Computed values

According to B3LYP-D4/C-PCM with 12 explicit outer waters, aqueous C3H6NO2⁻ (singlet; ligand, in any protonation state: L-alaninate) has an average number of hydrogen bonds donated to outer-sphere water molecules of 0.0 and an average number of hydrogen bonds accepted from outer-sphere water molecules of 6.
According to rev-vdW-DF2, NH2* + O* → NH* + OH* on Si-terminated Mo3Si(110) (remark: this method missed its lab check; a lower minimum lies just before the saddle) has an activation barrier from reactants adsorbed at infinite separation of 0.68 eV.
At the optB88-vdW//rev-vdW-DF2 level, surface-bound MoO2I on silicon-terminated tetragonal MoSi2(112) (remark: the same calculation in rev-vdW-DF2 missed its lab check on binding energies; the surface itself rearranges) shows a Gibbs adsorption energy within the harmonic approximation at 200 °C and 10 Pa of -3.47 eV, a Gibbs adsorption energy within the harmonic approximation at 300 °C and 10 Pa of -3.16 eV and a Gibbs adsorption energy within the harmonic approximation at 400 °C and 10 Pa of -2.86 eV.
According to transition-state theory on r2SCAN+rVV10, tricarbonyl(trimethylenemethane)ruthenium adsorbed on a full inhibitor layer of C6H6 (bound by C6H6 → C6H6*; 2.5 per nm²), less one molecule per cell, on bare Ru(0001) slab (1.57 nm² cell) (remark: not checked against measurements; with estimated vibrations) has an Arrhenius activation energy of molecular desorption at 250 °C of 4.03 eV, a log10 of the pre-exponential factor for molecular desorption in s⁻¹ at 250 °C of 18.2, a log10 of the rate coefficient for molecular desorption in s⁻¹ at 150 °C of -29.9, a log10 of the rate coefficient for molecular desorption in s⁻¹ at 250 °C of -20.6 and a log10 of the rate coefficient for molecular desorption in s⁻¹ at 350 °C of -14.4.
According to r2SCAN+rVV10 with HSE06 band edges, the point defect Sn_Cd in wurtzite cadmium sulphide [P6_3mc] (in the growth that favours it most, with chemical potentials relative to the elements of -0.52 eV for Sn and -1.05 eV for Cd) (remark: not checked against measurements) has a defect formation energy at the valence band maximum (q = +2) of -1.76 eV, a defect formation energy at the valence band maximum (q = +1) of -0.43 eV, a defect formation energy at the valence band maximum (q = 0) of 1.09 eV and a formation energy ΔEf with the Fermi level at the center of the bandgap of 0.47 eV.
At the DFT-PBEsol level, perovskite CaTiO3 with 2 N substituting for O and 1 O vacancy per 8 formula units (lowest arrangement found, stress-free, space group P1, pseudocubic axes a ≤ b ≤ c) (remark: the same calculation in r2SCAN+rVV10 missed its lab check; the cell is polar, so this may be a frozen ferroelectric's response) shows an a-axis soft-mode frequency of 118 cm-1, a soft-mode frequency (E ∥ b) of 90 cm-1, a frequency of the c-polarised soft phonon of 68 cm-1, a soft-mode share of the a-axis lattice permittivity of 0.17, a soft-mode fraction of the ionic dielectric constant along b of 0.25 and a Δε_soft/ε_ion along c of 0.59.
According to B2GP-PLYP-D3(BJ)//ωB97X-D3(BJ), the ion-pair process e⁻ + ZnCl(OAc)(g) → ZnCl⁻(g) + OAc⁺(g, rearranged) + e⁻ (remark: not checked against measurements) has a 0 K thermochemical threshold energy of 9.84 eV.
According to LAK + Boltzmann transport with a constant mean free path, Pd5CdSe [P4/mmm] (r2SCAN structure) (remark: the same calculation in r2SCAN missed its lab check) has a Hall carrier concentration nH at 295 K (from the magnitude of the mean RH) of 3.33 ×10²² cm⁻³ and a Hall mobility per nm of mean free path at 295 K of 0.796 cm²/(V s).
At the r2SCAN on HSE06 geometries level, F on O's site next to a vacancy of Ga in β-Ga2O3 [C2/m] (charge +1, spin 3/2, on the Ga site with 4 O at a mean 1.84 Å and the O site with 3 Ga at a mean 1.91 Å, about Cs symmetry, nucleus: Ga with 6 O at 1.91 to 2.06 Å, 3.42 Å from the atom with the most spin, mean of 2 alike) (remark: the ground state is unsure) shows a net unpaired spin inside the atomic Voronoi polyhedron of -0.007 electrons.
According to r2SCAN ΔSCF on r2SCAN+rVV10 geometries, an O atom (in OH; bonded to H, and to Al of the surface; accepting an H bond from O) of reacted H2O (split into OH (on Al) and H (on O)) on bare amorphous Al2O3 (coverage 0.90 per nm²) (remark: one small patch, and a learned potential made the glass; other products may be lower) has an O 1s BE (vs. E_vac of the adsorbate-free surface, one-point calibration to experiment) of 537.89 eV, an O 1s core-level shift with respect to the substrate line of 1.02 eV, an initial-state term of ΔEB(O 1s) relative to the substrate line of 0.00 eV and a final-state contribution to the O 1s core-level shift relative to the substrate peak of 1.02 eV.
According to ωB97M-V//ωB97X-D3(BJ), gaseous ReH2 (name: rhenium dihydride) (remark: not checked against measurements) has a VDE (anion) of 1.60 eV.
At the ωB97X-D3(BJ) level, the gas-phase reaction WCl5 + B(OH)(OSiH3)2 → W(OB(OSiH3)2)Cl4 + HCl (second reactant: a molecular model of boron's hydroxyl; surface modeled: silica) shows an internuclear separation of the reacting W–Cl bond in the first reactant of 2.30 angstrom, a Mayer's bond order for the reacting tungsten-chlorine bond in the first-listed reactant of 1.10, a net charge on the W atom in reactant 1 by Hirshfeld partitioning of 0.51 e, a length of the reacting H–O bond in the second reactant of 0.96 angstrom and a H-O Mayer BO (reacting bond, reactant 2) of 0.91.
According to RPBE, Rh6/Pt(111) (unreacted with the surface) (remark: the same calculation in r2SCAN+rVV10 missed its lab check; the program warned about an electronic state; its magnetic state differs between methods) has an energy of the heaped or upright form less the flat-lying form of 0.75 eV.
According to transition-state theory on r2SCAN+rVV10, (benzene)(1,3-cyclohexadiene)ruthenium adsorbed on a full inhibitor layer of acetic acid (bound by AcOH + OH* → C2H3O2* + H2O; 0.7 per nm²) on SiOCH model surface of methylated a-SiO2 (2.8 Si-CH3/nm², 1.4 OH/nm²) (1.45 nm² cell, gas at 10 Pa) (remark: not checked against measurements; one patch of a glass that a learned potential made; the slab may have a lower form; with estimated vibrations) has a log10 θeq of the intact molecule at 250 °C, neglecting reactions of -9.0.
At the RPBE//r2SCAN+rVV10 level, the removal of one surface atom as AlCl3(g) on AlN(10-10), with one NH2 on each top Al and one H on each top N, after adsorbing 4.3 HCl per nm² (0.93 nm² cell) (remark: not checked against measurements; an upper bound) shows an energy of removal at the most favourable site found, using surface ligands where any are needed of 1.82 eV.
At the DFT (r2SCAN) level, cleavage through a sheet of Sn on Si sites in the (111) plane of Si [Fd-3m] (1.95 Sn per nm² or 1 per 4 primitive cells of the plane, neutral cell, cut between atomic planes 2.36 Å apart) shows a tensile stress across the cleavage plane when rigidly opened by 2.2 Å of 2.62 GPa.